Calculated properties

formula & case & functional & remark & result \\
\hline
gaseous Nb(NtBu)(OH)2⁻ & singlet, anion of: (tert-butylimido)dihydroxoniobium & ωB97X-D3(BJ) & - & charge on the Nb atom from Hirshfeld population analysis (HPA) 0.24 e; Hirshfeld charge of the tert-butylimido group -0.60 e; Hirshfeld q(OH) per ligand -0.32 e \\
gaseous NbBr⁻ & sextet, anion of: niobium monobromide & ωB97X-D3(BJ) & a ground state's spin is unsure & charge on the Nb atom from Hirshfeld population analysis (HPA) -0.51 e; charge on the Br atom from Hirshfeld population analysis (HPA) -0.49 e; Hirshfeld N$_α$ − N$_β$ for the Nb atom 4.88; Hirshfeld N$_α$ − N$_β$ for the Br atom 0.12 \\
gaseous NbO2⁻ & singlet, anion of: niobium dioxide & ωB97X-D3(BJ) & - & charge on the Nb atom from Hirshfeld population analysis (HPA) 0.07 e; Hirshfeld partial charge on each oxygen atom -0.53 e \\
gaseous NbCl4(NHMe) & name: tetrachloro(methylamido)niobium & ωB97X-D3(BJ) & - & charge on the Nb atom from Hirshfeld population analysis (HPA) 0.78 e; algebraically smallest Hirshfeld charge of an individual chlorine atom -0.21 e; highest q$_{Hirshfeld}$ among the Cl atoms -0.17 e; Hirshfeld charge on the methylamido ligand -0.04 e \\
gaseous Nb(O)Me⁺ & doublet, cation of: methyloxoniobium & ωB97X-D3(BJ) & - & charge on the Nb atom from Hirshfeld population analysis (HPA) 1.30 e; charge on the O atom from Hirshfeld population analysis (HPA) -0.27 e; methyl ligand Hirshfeld charge q(Me) -0.03 e; Hirshfeld N$_α$ − N$_β$ for the Nb atom 0.99; Hirshfeld N$_α$ − N$_β$ for the O atom -0.04; CH3 spin population (Hirshfeld) 0.04 \\
gaseous Nb(NEt2) & name: (diethylamido)niobium & ωB97X-D3(BJ) & - & charge on the Nb atom from Hirshfeld population analysis (HPA) 0.14 e; Hirshfeld charge on the NEt2 ligand -0.14 e; Hirshfeld N$_α$ − N$_β$ for the Nb atom 3.85; Hirshfeld α − β electron population on the N(CH₂CH₃)₂ ligand 0.15 \\
gaseous Nb(OMe)3⁻ & doublet, anion of: trimethoxoniobium & ωB97X-D3(BJ) & - & charge on the Nb atom from Hirshfeld population analysis (HPA) 0.16 e; minimum q$_{Hirshfeld}$ among the OMe ligands -0.42 e; highest Hirshfeld charge on a methoxy ligand -0.37 e; Hirshfeld N$_α$ − N$_β$ for the Nb atom 0.93; minimum Hirshfeld spin on an individual OCH₃ fragment 0.00; maximum Hirshfeld spin population on a single methoxide ligand 0.07 \\